DFT results

With r²SCAN, we obtain for Nb₂VIr (space group Ama2, no. 40) an average bond length from V to its 14 closest atoms of 2.919 Å.